Computed values

Compound, Space group, Case, Functional, Remark, Result
In2CdF4, I4/mmm, +3.6% biaxial strain in the (001) plane, optB88-vdW, -, strain energy 11.33 meV atom⁻¹; avg. in-plane stress (+ = tension) 3.114 GPa
tetragonal Ga1 Ge1 Ti4, "P4/mmm, #123", constrained to the V4GaGe lattice, r²SCAN, -, mean NN distance 2.596 Å; mean distance d_avg of the 14 nearest atoms from the Ti site 2.788 Å
trigonal Ba2 Ni1 O6 Pd1, "P-3m1, #164", -, PBEsol+U, -, atomic volume 13.8 A^3/atom
orthorhombic La1 Si2 Sr1, "Cmcm, #63", -, PET-OMAD-S (machine-learned potential), without LO-TO splitting, highest phonon wavenumber at q = 0 (without LO–TO splitting) 343 cm-1